Calculated properties

With r2SCAN on r2SCAN+rVV10 geometries, we obtain for a surface Ta atom (bonded to 5 N, and to N of the adsorbate; 0.5 Å below the adsorbate-free surface's top heavy atom) beside reacted SiMe3(NMe2) (split into C3H9Si (on N) and C2H6N (on Ta)) on bare cubic TaN(100), distorted (coverage 0.65 per nm²) (remark: the thin slab distorts; the surface is metastable, as it has a lower form; other products may be lower) a Bader charge of Ta (ground state) of 1.91 e and a Bader charge of Ta (with the core hole, counting its charge) of 1.38 e.